First-principles data

| Crystal | Symmetry | Functional | Offset of the lowest direct gap above the band gap calculated with DD-RSH-CAM [eV] |
|---|---|---|---|
| Rb2(NO2)Cl | Pmc21 | DD-RSH-CAM with spin-orbit coupling | 0.15 |